RhAl (Pm-3m), in tension along [111], other stresses relaxed
functional: DFT (r2SCAN)
Rh-Al bond length (most elongated bond of this type) under a tensile strain of 12.5%: 2.900 Å
Rh-Al bond length (most elongated bond of this type) under a tensile strain of 15%: 2.964 Å